First-principles data

r²SCAN+rVV10 gives a (110)-oriented orthorhombic NaSi2N3 surface (Imm2) a surface energy of 1.74 J/m². r²SCAN predicts that a (10-11)-oriented hexagonal GaAu2Mg surface (P63/mmc) has a surface energy of 0.97 J/m². r²SCAN predicts that a (102)-oriented tetragonal BeZnCd2Te4 surface (I-4) has a surface energy of 0.30 J/m². r²SCAN gives a (100)-oriented monoclinic NbO5P surface (P21/c) a surface energy of 0.65 J/m². r²SCAN+rVV10 predicts that a (010)-oriented monoclinic YCaSi2Te6 surface (P21) has a surface energy of 0.38 J/m². r²SCAN predicts that a (20-3)-oriented monoclinic Ni2Zr2Hf surface (C2/m) (no spin) has a surface energy of 1.85 J/m². r²SCAN predicts that a (001)-oriented tetragonal Zn2Ni3Si surface (P4/mmm) (no spin) has a surface energy of 1.58 J/m². r²SCAN predicts that a (10-14)-oriented hexagonal VCrN2 surface (P63/mmc) has a surface energy of 2.52 J/m². r²SCAN+rVV10 predicts that a (11-20)-oriented rhombohedral MoTeSe surface (R3m) has a surface energy of 1.18 J/m². r²SCAN predicts that the (101) surface of NaAg2Mg2Ga3S8 (P2) has a surface energy of 0.55 J/m². r²SCAN predicts that a (103)-oriented tetragonal Zn24Se6S17 surface (I-4m2) (remark: may be polar) has a surface energy of 0.54 J/m². r²SCAN predicts that the (20-1) surface of Rb3Ca2SbO6 (C2/m) has a surface energy of 0.66 J/m². r²SCAN+rVV10 gives a (012)-oriented orthorhombic Ni3Th surface (Pmma) (no spin) a surface energy of 1.92 J/m². r²SCAN predicts that the (11-20) surface of CdSnO3 (R3c) has a surface energy of 1.34 J/m². r²SCAN predicts that a (10-17)-oriented rhombohedral Zr5Si2C2N6 surface (R-3m) has a surface energy of 2.12 J/m². r²SCAN predicts that the (102) surface of CaGa2Te4 (I-4) has a surface energy of 0.32 J/m². r²SCAN gives a (310)-oriented tetragonal WNaO3 surface (P4/mbm) a surface energy of 1.34 J/m². r²SCAN gives the (114) surface of tetragonal scheelite BiVO4 (I41/a) (remark: perhaps lowered by a distortion) a surface energy of 0.49 J/m². r²SCAN gives a (001)-oriented monoclinic Sc2Cu4Dy2K2S9 surface (C2/m) (another cut) a surface energy of 0.56 J/m². r²SCAN predicts that a (10-11)-oriented hexagonal Ru2AgBa3O9 surface (P63/mmc) has a surface energy of 0.71 J/m². r²SCAN gives a (101)-oriented tetragonal Ga6PtK surface (P4/mmm) (another cut) a surface energy of 0.78 J/m². r²SCAN gives a (111)-oriented cubic Zn4TiZr surface (F-43m) a surface energy of 1.72 J/m². r²SCAN predicts that a (100)-oriented cubic Ir3Y4 surface (I-43d) has a surface energy of 1.30 J/m². r²SCAN gives a (10-14)-oriented trigonal Sn4Ga2Pd3 surface (P-3m1) (remark: perhaps lowered by a distortion) a surface energy of 0.65 J/m².